DFT results

RPBE run on Ti/Cu(100), single adatom at a close-packed step (remark: the same calculation in r2SCAN+rVV10 missed its lab check on barriers) finished: terrace hopping barrier, upper terrace = 0.456 eV, hopping activation energy along the base of the step = 0.254 eV, activation energy for hopping down over the step edge, starting at the upper edge = 0.940 eV, Schwoebel barrier for hopping over the step edge (descent saddle less terrace saddle) = 0.605 eV, activation energy for step descent via the exchange mechanism, starting at the upper edge = 0.302 eV, step-edge (Ehrlich–Schwoebel) barrier for interlayer exchange, descent saddle minus terrace saddle = -0.033 eV